Rh(111)/w-Al0.67Sc0.33N(0001)/Rh(111) capacitor in short circuit, 8 cation planes thick, ordered alloy with zigzag chains of the rarer cation, fcc Rh strained to fit the film, abrupt single-domain model, polarized from bottom to top, with one N moved from the film's outermost layer into the electrode at the top interface, one per 83 Å², neutral cell, planes counted from the interface that the polarization points away from by r²SCAN+rVV10 (remark: not checked against measurements) -> defect-induced band shift relative to the Fermi level in cation plane 7 -0.27 eV, defect-induced band shift relative to the Fermi level in cation plane 8 -0.27 eV